Simulation summary

| Formula | Symmetry | System | Functional | Result | lab value |
|---|---|---|---|---|---|
| In2PAs | P-4m2 | +4.5% uniaxial strain along [001] | DFT-PBEsol | energy difference ΔE with respect to the unstrained lattice 8.838 meV per atom; uniaxial stress σ (positive in tension) 2.497 GPa | - |
| alpha-GaF3 | - | - | hybrid DFT (HSE06) | theoretical bandgap 7.55 eV | band gap = 9.8 eV |